Calculations on the (110) surface of PdFeNb2 in P4/mmm (6.0 Å slab) with r2SCAN yield a density of states within about 0.2 eV of the Fermi level of 0.937 states/eV per atom.
With PBEsol, we obtain for Pd2CoGe5Sb3 in P1 a volume of 19 Å³/atom.
Calculations on the (110) surface of Sn2Au3Sr in C2/m (9.2 Å slab) with vdW-DF3-opt1 yield a density of states within about 0.2 eV of the Fermi level of 0.349 states/eV per atom.
Calculations on a neutral aluminum antisite on the phosphorus site in AlGa4N4P in Imm2 (50-atom supercell) with r2SCAN yield a mean outward shift of the defect site's first shell of neighbours of 0.086 Å and a largest shift of a host atom of 0.592 Å.
Calculations on Pt5Co4 in I4/mmm with SCAN+rVV10 yield a density of states within about 0.4 eV of the Fermi level of 0.762 states/eV per atom, a spin polarisation near the Fermi level of -45.74 % and a largest spin moment on one atom of 2.166 μB.
With DD-RSH-CAM, we obtain for F substituting for H (next to 2 K and 4 Rb) in Rb3KH4 in Pm-3m (1 in 16) a calculated widest gap near the Fermi level of 5.490 eV and a calculated gap between filled and empty levels of 5.490 eV.
With r²SCAN+D4+SOC, we obtain for an ultrathin sheet of Ga3InSe3S in Pm (2L) a mean electron effective mass of 0.18 m_e.
Calculations on a neutral yttrium vacancy (14-fold site) in IrY4Mg3 in P4/mmm (32-atom supercell) with r2SCAN yield a density of states within about 0.4 eV of the Fermi level of 0.771 states/eV per atom.
Calculations on a neutral Ti vacancy (8-fold site) in Ti3TaRu2 in P4/mmm (24-atom cell) with OFR2 yield a density of states within about 0.4 eV of the Fermi level of 0.781 states/eV per atom.
Calculations on Ti4C3S in P63/mmc with GFN1-xTB (tight binding) yield a shear modulus (Hill average) of 100.2 GPa, a Young's modulus (Hill average) of 258.0 GPa, an elastic constant C11 of 346.5 GPa, an elastic constant C12 of 128.1 GPa, an elastic constant C13 of 137.8 GPa and an elastic constant C33 of 316.9 GPa.
With r²SCAN+SOC, we obtain for CsClF in I4/mmm a mean electron effective mass of 2.40 m_e.
Calculations on neutral interstitial boron in Zn5Au2Ir in C2/m (32-atom cell, chemical potentials of the pure elements) with r²SCAN+SOC (remark: doubtful: it includes the strain energy of another functional's geometry) yield a formation energy of 1.3 eV.
Calculations on the (001) surface of TaTiO4 in P2/c (5.0 Å slab) with v2-sregTM yield a net magnetic moment of 0.2 μB/atom.
Calculations on the (010) surface of GdSr2O4 in Pbam (5.0 Å slab) with HSEsol yield a net magnetic moment of 0.9 μB/atom.
With PBEsol, we obtain for the (110) surface of AlPd2Y3 in P4/mmm (9.8 Å slab) a calculated band gap of 0.0 eV.
With PBEsol, we obtain for the (10-10) surface of MoNi3 in P63/mmc (8.7 Å film) a work function of 4.7 eV.